Simulation summary

Task: estimate the LAK on r2SCAN geometries result for an O atom (bonded to 1 In, 1 Ga and 1 Zn; to 2 In, 1 Ga and 1 Zn without the defect; 3.29 Å from the defect) at an O vacancy holding two H (charge 0; as two H on metals; the missing O was bonded to 2 In and 2 Zn; nearest metals Zn at 1.8 Å, Zn at 2.0 Å, In at 2.2 Å, Ga at 3.4 Å and Ga at 3.5 Å) in a-InGaZnO₄ model prepared by cooling at 270 K/ps (remark: such values missed their lab check; a learned potential made the glass; includes a lasting rearrangement of the glass).
Answer: quadrupole coupling C_Q of ¹⁷O 4.11 MHz